Within r2SCAN+rVV10, pristine rutile TiO2(110) after substitution of 2 Br for each of 5.2 O/nm² (surface unit cell of 1.15 nm²) (remark: a rebuilt layer, which a real surface needn't reach; from a provisional projection; sensitive to the slab's thickness) is found to have an avg. ICOHP(Ti–O) before modification (intact back bonds, lifted surface Ti bound to 3 added Br) of -3.47 eV and a ⟨ICOHP⟩ of intact Ti–O back bonds after modification (lifted surface Ti carrying 3 added Br) of -6.65 eV.
a-InGaZnO4 with surface OH (rearranged structure) after OH → Br exchange at 1.7 sites/nm² (surface unit cell of 1.16 nm²) was studied in r2SCAN+rVV10 (remark: from a provisional projection; one patch of a glass that a learned potential made), where its avg. ICOHP (Ga–O back bonds, intact), before modification, surface Ga binding 1 added Br equals -6.12 eV and its ⟨ICOHP⟩ of intact Ga–O backbonds, after modification, surface Ga with 1 added Br equals -6.09 eV.
the initially clean, siloxane-terminated α-quartz SiO2(0001) surface after adsorption of 3.5 HCl molecules per nm² (surface unit cell of 1.44 nm²) was studied in r2SCAN+rVV10 (remark: a rebuilt layer, which a real surface needn't reach; from a provisional projection), where its avg. ICOHP (Si–O back bonds, intact), before modification, surface Si binding 1 added Cl equals -9.16 eV and its ⟨ICOHP⟩ of intact Si–O backbonds, after modification, surface Si with 1 added Cl equals -8.97 eV.
Within r2SCAN+rVV10, HCl/hydroxylated m-HfO2(001), θ(HCl) = 5.7 nm⁻², bridging OH before adsorption 7.6 nm⁻² (surface unit cell of 1.05 nm²) (remark: a rebuilt layer, which a real surface needn't reach; from a provisional projection) is found to have an avg. ICOHP (Hf–O back bonds, intact), before modification, surface Hf binding 1 added Cl of -4.84 eV and a ⟨ICOHP⟩ of intact Hf–O backbonds, after modification, surface Hf with 1 added Cl of -4.63 eV.
hydroxylated α-Al2O3(0001) with 15.3 bridging OH/nm², after substitution of 5.1 OH/nm² by Cl (surface unit cell of 1.37 nm²) was studied in r2SCAN+rVV10 (remark: a rebuilt layer, which a real surface needn't reach; from a provisional projection), where its avg. ICOHP (Al–O back bonds, intact), before modification, surface Al binding 1 added Cl equals -4.82 eV and its ⟨ICOHP⟩ of intact Al–O backbonds, after modification, surface Al with 1 added Cl equals -5.13 eV.